DFT results

amorphous SiO2 with 4.1 OH/nm², Mo(CO)6 adsorbed on a full inhibitor layer of bis(dimethylamino)dimethylsilane (bound by SiMe2(NMe2)2 + H* → SiC4H12N* + C2H7N; 2.1 per nm²), less one molecule per cell,, 1.45 nm² supercell
functional: r2SCAN+rVV10
remark: one patch of a glass that a learned potential made; the reference layer relaxed to a lower form; the slab has a lower form
shortest adsorbate–surface O–Si distance (O of the adsorbate, Si of the surface): 3.22 angstrom
h(Mo) of the precursor above the uppermost heavy atom of the unperturbed layer: -0.1 angstrom
net charge of the adsorbed molecule by Bader charge analysis: -0.02 e